With ωB97M-V//PBE0-D3(BJ), we obtain for the gas-phase reaction CH3NHCCH → CH3NCCH + H (remark: not checked against measurements) a reaction enthalpy ΔrH at T = 298 K of 348.5 kJ mol⁻¹.